Simulation summary

HSE06 predicts that Al6WO12 (P-1) has a computed bandgap energy of 3.57 eV.